Calculated properties

## O vacancy close to the Ge(001)/HfO2 interface, depth 0.4 Å into a-HfO2 above interface 1, the upper Ge(001) face
r²SCAN results
remark: one site in one model; shallow levels aren't counted
stable charge across the gap of Ge: 0.00 e

## hydroxylated rutile SnO2(110), with 4.7 terminal OH and 4.7 bridging OH per nm², reaction O-Sn(OMe)3* + H2O → O-Sn(OH)(OMe)2* + MeOH (co-reactant's ligand exchange; following O-H* + Sn(OMe)4 → O-Sn(OMe)3* + MeOH; the grafted Sn is bonded to one O and one OH of the surface), 1.29 nm² surface cell
r2SCAN+rVV10 results
remark: this method missed its lab check on barriers; a barrierless path may exist; a lower path may exist; sensitive to the slab's thickness; the starting surface has a lower form
activation barrier (from the adsorbed state): 0.36 eV
transition-state energy (relative to the separated reactants): -0.42 eV
reverse barrier (from the adsorbed products): 0.13 eV
overall barrier (largest rise from any state to a later one, desorption included): 0.85 eV

## reaction TiCpCl3* → Ti(cyclo[CCHCHCHCH])Cl3* + H* on Al-terminated Al3Ti(110) precovered with 8.6 Cl per nm², 1.4 nm² surface supercell
rev-vdW-DF2 results
remark: this method missed its lab check on clean surfaces' barriers; the surface itself rearranges; the layer rearranges into a higher form than its reference, and a lower one may exist; may include a further rebuilding of the surface; the layer is metastable; it binds differently on the clean surface
energy of the transition state less that on the clean surface, both relative to the gas: 1.44 eV

## the reaction HCOOH* → HCOO* + H* on Rh(111) precovered with 2.5 Me-amd per nm², 1.57 nm² cell, Me-amd: N,N'-dimethylacetamidinate
RPBE//rev-vdW-DF2 results
remark: the clean surface's value is doubtful; the clean surface's cell may differ in width
energy of the transition state less that on the clean surface, both relative to the gas: 0.21 eV

## hexagonal carborundum [P6_3mc], N_C at the Si-core 90° Shockley partial in the basal plane, 4H polytype, Burgers vector 1/3⟨1-100⟩, line along ⟨11-20⟩, glide plane (0001), core structure: glide set, with the single-period reconstruction, one defect per 12.3 Å of line
r²SCAN results
remark: this method missed its lab check in Si; the clean core has a lower form, which was corrected for
binding energy to the dislocation (positive if they attract, Fermi level 0.51 eV above the valence band): 0.26 eV
binding energy to the dislocation (positive if they attract, Fermi level 2.07 eV above the valence band): 0.71 eV

## boundary diffusion of Zr in hcp Ru along the (10-12)[1-210] symmetric tilt boundary
GGA-PBEsol results
remark: the same calculation in r2SCAN missed its lab check
segregation energy from its most stable site in bulk Ru (negative if bound): -1.05 eV

## (0001) surface of β-Si3N4 covered with NH2 (6.0 nm⁻²) and NH (6.0 nm⁻²), reaction N-Si(SiCl3)Cl2* + NH2 → N-Si(SiCl3)Cl(NH2)* + Cl (ligand's substitution by a radical; following N-H* + Si2Cl6 → N-Si(SiCl3)Cl2* + HCl; the grafted Si is bonded to one NH of the surface; SiCl3 = trichlorosilyl), 1.50 nm² surface cell
r2SCAN+rVV10 results
remark: not checked against measurements; a state is metallic, and so sensitive to the k-mesh
reaction energy (from the separated reactants to the adsorbed products, before desorption): -1.37 eV
desorption energy of the gaseous product: 1.46 eV

## amorphous Al2O3 with 7.2 OH per nm², Ta atom (bonded to 4 N, and to O of the surface) of intact adsorbed Ta(NtBu)(NEt2)3, coverage 0.45 per nm²
r2SCAN on r2SCAN+rVV10 geometries results
remark: one small patch, and a learned potential made the glass; the surface is metastable, as it has a lower form; at best metastable, as a reacted form is lower
Bader charge of Ta (ground state): 2.51 e
Bader charge of Ta (with the core hole, counting its charge): 2.25 e
adsorbate's gain of Bader electrons with the core hole (which overstates the charge transfer): 0.12

## Cu(Me-amd) adsorbed on Al/Cu-terminated θ-CuAl2(101), Me-amd: N,N'-dimethylacetamidinate
detailed balance with unit sticking on r2SCAN+rVV10//rev-vdW-DF2 results
remark: the same calculation in rev-vdW-DF2 missed its lab check on binding energies
log10 of the desorption rate constant in s⁻¹ (200 °C): -37.6
log10 of the desorption rate constant in s⁻¹ (300 °C): -27.7
log10 of the desorption rate constant in s⁻¹ (400 °C): -20.8

## monoclinic gallium sesquioxide, In on the Ga site adjacent to Fe on the Ga site, charge 0, spin 5/2, on the Ga site with 6 O at a mean 2.00 Å and the Ga site with 6 O at a mean 2.00 Å, about C1 symmetry, nucleus: O with 3 Ga at 1.86 to 2.07 Å and 1 Fe at 2.10 Å, 2.1 Å from the atom with the most spin
HSE results
isotropic ¹⁷O hyperfine coupling a: -9.47 MHz
axial ¹⁷O hyperfine coupling b (A∥ = a + 2b): -2.58 MHz
quadrupole coupling eQVzz/h of ¹⁷O: -2.67 MHz
field-gradient asymmetry η: 0.47
net spin on the atom (in its Voronoi cell): 0.073 electrons
net s spin on the atom (in its PAW sphere): 0.006 electrons

## SiH4* → SiH3* + H* on Si-terminated tetragonal WSi2(112) with 14.5 preadsorbed Si atoms/nm², 1.24 nm² surface supercell
r2SCAN+rVV10//rev-vdW-DF2 results
remark: not checked against measurements; the surface itself rearranges; the layer rearranges into a lower form than its reference; an adsorbed state may be short-lived; the search may have missed a lower arrangement of the layer
reaction energy (each species adsorbed separately): -1.42 eV

## gaseous NbF4(OtBu)⁺, doublet, in loosely held pieces, cation of: (tert-butoxo)tetrafluoroniobium
ωB97X-D3(BJ) results
Hirshfeld charge on the Nb atom: 1.05 e
least positive Hirshfeld charge on one F atom: -0.27 e
most positive Hirshfeld charge on one F atom: -0.22 e
Hirshfeld spin population on the Nb atom: 0.86
Hirshfeld spin population on each F atom: 0.04

## hydrogenated a-SiC containing 42 atom % H (Si40C44H60 supercell), reaction Si-C + HCl → Si-Cl + H-C of one molecule with one Si-C bond, for cleavage of one typical Si–C bond of length 1.95 Å, Si center bound to 1 H and 3 C, departing C bound to 4 Si, angles at C of 108°, 109° and 110° to the bond
transition-state theory on r2SCAN+rVV10 results
remark: not checked against measurements; the glass is a bond-switching model; the highest of 2 saddles; a higher saddle may lie on the way; no tunnelling or back reaction
log10 of the prefactor in s⁻¹ (including the zero-point term, 900 °C): 13.1

## indium zinc oxide (amorphous, 1 In per 2 Zn), O atom (neighbours Zn at 1.96 Å (which has 4 O), Zn at 1.98 Å (4 O), In at 2.14 Å (5 O), In at 2.46 Å (5 O); 3.73 Å from the defect) at an O vacancy (charge +2; the missing O was bonded to 5 Zn; nearest metals Zn at 2.0 Å, Zn at 2.1 Å, Zn at 2.1 Å, Zn at 2.5 Å and Zn at 2.5 Å), 1 eV broadening, energies calibrated against the measured ZnO peak
r2SCAN with a full core hole results
remark: not checked against measurements; a learned potential made the glass; includes a lasting rearrangement of the glass
peak cross-section of the O K-edge absorption (1st of 2 peaks): 0.82 Mb
peak cross-section of the O K-edge absorption (2nd of 2 peaks): 0.90 Mb

## monoclinic zirconium(IV) oxide, C on the O site adjacent to C on the O site, charge +1, spin 1/2, on the O site with 3 Zr at a mean 2.09 Å and the O site with 3 Zr at a mean 2.09 Å, about C1 symmetry, nucleus: Zr with 6 O at 2.06 to 2.22 Å and 1 C at 2.38 Å, 2.38 Å from the atom with the most spin
HSE results
net spin on the atom (in its Voronoi cell): 0.053 electrons
net s spin on the atom (in its PAW sphere): 0.003 electrons
net d spin on the atom (in its PAW sphere): 0.036 electrons
net f spin on the atom (in its PAW sphere): 0.001 electrons

## aqueous cleavage of the Si-Si bond of SiF2-Si on an edge of a ten-atom silicon cage capped with H, as on a (100) face (a cluster model of silicon), by water (helped by H3PO4), associative pathway, 3 additional explicit waters, etchant concentration 1 mol/L
LC-ωPBE-D3(BJ)/SMD//B3LYP-D4 results
remark: this method missed its lab check
Gibbs energy barrier at 25 °C (largest rise from the reactants or any minimum reached first): 94.2 kJ/mol
log10 of the Eyring rate per bond in s⁻¹ (25 °C, 1 mol/L of etchant): -3.7

## cubic boron nitride, native B interstitial, q = +3, point group T_d
HSE06 at r2SCAN's lattice results
mean distance from B to 4 N neighbours (for the defect's B): 1.518 Å

## V_O defect in amorphous In-Nb oxide, In/Nb = 5/1
HISS results
remark: a learned potential made the glass; not checked against measurements; single trapped electrons weren't searched, and may be lower in hybrids; some of its traps are shallow in r2SCAN, and may ionise in a larger cell; at some sites another trap is over 1 eV lower
standard deviation over sites of the transition level (+2/0): 0.51 eV
standard deviation over sites of the transition level (+2/0, after any downhill hop at each charge): 0.58 eV

## wurtzite AlN [P63mc], Ga on Al's site next to Sc on Al's site, charge 0, atom: Ga with 4 N at 1.93 to 1.95 Å, part of the defect
r2SCAN ΔSCF results
remark: such values missed their lab check, which had only other elements
core-level Ga 2p binding-energy shift (relative to Ga on Al's site at charge 0): -0.01 eV
initial-state part of the Ga 2p shift (relative to Ga on Al's site at charge 0): 0.02 eV
final-state (screening) part of the Ga 2p shift (relative to Ga on Al's site at charge 0): -0.03 eV

## amorphous HfO2 with 6.7 OH per nm², band of the bend of OH bonded to two Hf (the 3rd highest in wavenumber of 3 such; one mode per cell) at the reacting site before the step O-H* + SiMe3(NMe2) → O-SiMe3* + HNMe2, 1.2 nm² cell
GGA-PBEsol results
remark: such values missed their lab check in r2SCAN+rVV10; one small patch, and a learned potential made the glass
harmonic wavenumber: 743 cm-1

## hexagonal lanthanum sesquioxide, H interstitial adjacent to Y on the La site, q = +1
r²SCAN results
Bader charge of La (mean over 2 atoms 3.3 Å from the defect's centre): 2.08 e
Bader charge of O (one atom 3.4 Å from the defect's centre): -1.37 e
Bader charge of La (one atom 3.4 Å from the defect's centre): 2.10 e
Bader charge of La (one atom 3.5 Å from the defect's centre): 2.10 e
Bader charge of O (one atom 3.5 Å from the defect's centre): -1.36 e
Bader charge of La (one atom 3.7 Å from the defect's centre): 2.09 e

## the reaction Zr(CH3)* + H* → Zr* + CH4* on Al-terminated D023-ZrAl3(110)
harmonic transition-state theory on RPBE//rev-vdW-DF2 results
remark: the saddle is only one stage's, and another may be higher; DFT didn't follow the whole path
log10 of the backward rate constant in s⁻¹ (300 °C, per site at unit coverages): 8.2

## hydroxylated (111)-oriented MgO slab with 13.1 bridged OH groups per nm², Cl atom (bonded to B; accepting 2 H bonds from O; one of 3 alike) of intact adsorbed BCl3, areal coverage of 1.09 per square nanometer
PBEsol ΔSCF on r2SCAN+rVV10 geometries results
remark: not checked against measurements; a bond of the surface opens
core-level Cl 2p3/2 binding-energy shift (relative to Cl bonded to B in gaseous BCl3): -5.08 eV

## Al substituting for Zn near the a-Al2O3/a-InGaZn4O7 interface, 6.9 Å into the amorphous InGaZn4O7 from interface 2, at a site bonded to 4 O, Fermi level at the VBM of amorphous InGaZn4O7, against fcc Al and hcp Zn
HSE results
remark: one site in one model; a hybrid's energy for a metal is a doubtful reference; not checked against measurements
formation energy (charge +1): -6.09 eV